DFT results

Compound	Space group	Theory	Remark	E$_f$ [eV/atom]
Cd3Zn2Te5	Cm	TM	doubtful: it includes the strain energy of another functional's geometry	-0.33
NaPbCoH$_6$	F-43m	RPA@PBEsol	doubtful: it includes the strain energy of another functional's geometry	0.05
WCrPd$_6$	Pmm2	PET-OMat-S (machine-learned potential)	-	-0.07
Al$_5$N$_2$As$_2$Sb	Cm	WC	doubtful: it includes the strain energy of another functional's geometry	-0.54
ScAuGa	P-62m	SCAN	doubtful: it includes the strain energy of another functional's geometry	-0.99
Zr$_2$PdAu$_3$	P4mm	PBEsol	-	-0.73
Zn$_3$SiSe$_2$F$_6$	P-3m1	r2SCAN+D3(BJ)	-	-2.08
La$_2$Co$_4$GeSb$_3$	P-4m2	r²SCAN	-	-0.51
CaRhCoP$_2$	I-4m2	PET-OMat-S (machine-learned potential)	-	-0.89
PdSe$_5$SF$_2$	P1	r2SCAN+rVV10	-	-0.51
RbCuMnTe$_2$	I-4m2	MACE-MPA-0 (machine-learned potential)	-	-0.49
Mg4Hg2STe5	P3m1	PET-MAD-S 1.6 (machine-learned potential)	-	-0.69
Ba4SnCl10	I4/m	PBEsol	-	-2.31
Mn$_5$Co$_6$Ga	Cmmm	vdW-DF-cx	doubtful: it includes the strain energy of another functional's geometry	-0.07
CrIrTe	Cmcm	rVV10	-	-0.18
VCo4Ga3	P4/mmm	r²SCAN	doubtful: it includes the strain energy of another functional's geometry	-0.20